Task: estimate the r2SCAN meta-GGA result for the (110) TaCrO<sub>4</sub> surface (I4<sub>1</sub>md, #109) (7.0 Å thick film).
Answer: E<sub>vac</sub> − E<sub>VBM</sub> 6.83 eV

Q: What does PET-OMat-S (machine-learned potential) give for Zn<sub>2</sub>CuNaH<sub>6</sub> (Fm-3m, #225) (remark: doubtful: the cell and its end members may not have kept one structure)?
A: The enthalpy of mixing ΔH<sub>mix</sub> from the Pm-3m end members NaZnH<sub>3</sub> and CuZnH<sub>3</sub> is -0.340 meV atom⁻¹.

Task: estimate the GFN1-xTB (tight binding) result for luzonite-type Ga<sub>3</sub>InN<sub>4</sub>.
Answer: max. Γ phonon freq. (computed cell) 464.4 1/cm and enthalpy of mixing ΔH<sub>mix</sub> from the F-43m end members InN and GaN -50.92 meV atom⁻¹

Task: estimate the DFT (PBE) result for the (11-20) AlIn<sub>2</sub>P<sub>2</sub>As surface (P3m1, #156) (8.3 Å thick film).
Answer: mean nearest-neighbour distance 2.475 Å, slab thickness between the outermost nuclei 7.220 Å and separation of the closest pair of atoms 2.340 Å

Q: What does DFT (PBE) give for V<sub>2</sub>BiLuO<sub>8</sub> (I-4, #82)?
A: The reciprocal of the direction-averaged inverse hole effective mass is 1.466 m_e.

Q: What does DFT (PBEsol) give for the (110) surface of GaAlN2 (P4/mmm) (16.6 Å film)?
A: The E<sub>vac</sub> − E<sub>VBM</sub> is 4.40 eV.

Task: estimate the PBE0@PBE result for the (11-20) RbO<sub>3</sub>Br surface (R3m, #160) (12.3 Å thick film).
Answer: theoretical lowest direct band-gap energy E<sub>dir</sub> 6.442 eV

Task: estimate the DFT (PBEsol) result for a neutral Al vacancy (site 2 of 5) in WMoAl10 (P312) (36-atom cell).
Answer: average displacement of first-nearest-neighbor atoms away from the defect site -0.040 Å and maximum host-atom displacement Δr<sub>max</sub> 0.135 Å

Task: estimate the DFT-LDA result for the (010) surface of In2Al2PAs3 (Cm) (6.1 Å film).
Answer: mean nearest-neighbour distance 2.436 Å, slab thickness between the outermost nuclei 4.778 Å and separation of the closest pair of atoms 2.325 Å

Task: estimate the r2SCAN meta-GGA result for Pb<sub>In</sub> in In (Im-3m, #229) (site fraction 1/32) (remark: doubtful).
Answer: average DOS within approximately ±0.4 eV of the Fermi level 0.556 states/eV per atom

Q: What does r2SCAN meta-GGA give for the (010) GaIn<sub>2</sub>AsSb<sub>2</sub> surface (Imm2, #44) (6.7 Å thick film) (remark: doubtful: it includes the strain energy of another functional's geometry)?
A: The surface energy per unit area is 0.54 J/m².

Q: What does DFT-LDA give for neutral V<sub>Sc</sub> in ScN (Fm-3m, #225) (32 atoms/cell)?
A: The average DOS within approximately ±0.4 eV of the Fermi level is 0.254 states/eV per atom.

Q: What does DFT (PBEsol) give for TiSc<sub>2</sub>SiO<sub>7</sub> (Cm, #8)?
A: The cell parameter a is 6.394 Å, the b-axis lattice constant is 8.654 Å, the c-axis length is 4.946 Å, the crystallographic density D<sub>x</sub> is 3.444 g/cm^3, the mean nearest-neighbour distance is 1.775 Å and the interaxial angle β in the conventional cell is 101.8 degrees.

Q: What does r²SCAN+rVV10 give for VSnTe4 (P2/m)?
A: The average DOS within approximately ±0.4 eV of the Fermi level is 0.636 states/eV per atom and the highest spin magnetic moment among all atomic sites is 1.721 μB.

In experiments on ZnTe (F-43m), the surface energy is 0.56 J/m² ((110) face, fracture energy, fracture experiments).
Q: What does MACE-MPA-0+D3(BJ) (machine-learned potential) give for the (11-20) hexagonal ZnTe surface (P6<sub>3</sub>mc, #186) (4.3 Å thick film)?
A: The surface energy per unit area is 0.35 J/m².

Q: What does mBJ give for Pb<sub>Al</sub> (3-fold site) in Al<sub>2</sub>NP (P3m1, #156) (site fraction 1/18)?
A: The theoretical largest spacing between adjacent energy levels near the Fermi level is 1.320 eV and the theoretical energy gap between occupied and unoccupied states is 0.000 eV.